Crystal; Space group; System; Theory; Remark; Computed band gap Eg [eV]; experiment
hexagonal MoSbF; P-6m2, No. 187; -; rVV10; -; 0.00; -
trigonal GeTa2C2Sn; P3m1, No. 156; -1% isotropic strain within the (0001) plane; DFT (r2SCAN); -; 0.00; -
wurtzite AlN; P63mc; -; GW (G0W0 from PBE); -; 5.79; band gap = 6.2 eV (wurtzite, 298 K)
monoclinic PbSi2N4; P21/m, No. 11; -; HSE06@PBE; -; 2.22; -
trigonal ReW3S6Se2; P3m1, No. 156; -; DFT-LDA; -; 0.00; -
Ga2Al4NP5; P3m1; -; DFT (PBE); -; 0.00; -
LaYGa2O6; P4/mmm; on the lattice of LaYAl2O6; revPBE; -; 3.19; -
monoclinic gallium aluminum nitride (Ga5AlN6); Cm, No. 8; -2.4% uniaxial deformation along [010]; HSE06@PBE; -; 3.27; -
Pd3Nb2Se8; Pbam; -; PBE0@PBE; -; 1.80; -
cubic calcium vanadium oxide (Ca3VO4); Pm-3m, No. 221; -; HSEsol; -; 3.95; -
CuGaS2; P4/mmm; -; PBE+D3(BJ); -; 0.00; CuGaS2 (chalcopyrite, I-42d): band gap = 2.43 eV (direct)
GeSi13; R3m; +3.6% biaxial strain in the (0001) plane; DFT (PBE); -; 0.31; -
ZnY2Se4; Fd-3m; -; DFT (r2SCAN); -; 0.69; -
Pb2ZrSnO6; Pmm2; -; HSE06@PBE; doubtful: the k-points may have missed a band edge, or a crossing of bands; 3.92; -
LaBiAl2O6; Fm-3m; -; DFT (PBE); -; 2.27; -
trigonal copper indium gallium oxide (Cu4InGa3O8); P-3m1, No. 164; -; DFT (PBEsol); -; 0.57; -
tetragonal yttrium silver gallium hydride (YAg2GaH8); I-4, No. 82; cell parameters taken from YAg2AlH8; DFT-LDA; -; 0.00; -
c-silicon; -; -; DFT-LDA; -; 0.45; band gap = 1.11 eV (300 K)
monoclinic lanthanum tantalate; P2/c, No. 13; -0.5% uniaxial deformation along [001]; DFT (r2SCAN); -; 4.44; -
trigonal silicon carbide; P3m1, No. 156; +1.2% isotropic strain within the (10-10) plane; HSE06@PBE; -; 2.52; unstrained SiC (phase not stated): band gap = 3.0 eV (indirect)
MnCoPt3Pd3; P-4m2; -3.6% uniaxial strain along [001], other dimensions held; DFT (PBE); -; 0.00; -
orthorhombic SnGeO2; Cmc21, No. 36; -; GLLB-SC; -; 2.75; -
SnWO5; Pmn21; -; HSE06@PBE; -; 2.54; -
cubic boron arsenide; -; -; HSE06@PBE; -; 1.86; band gap = 1.82 eV (zincblende)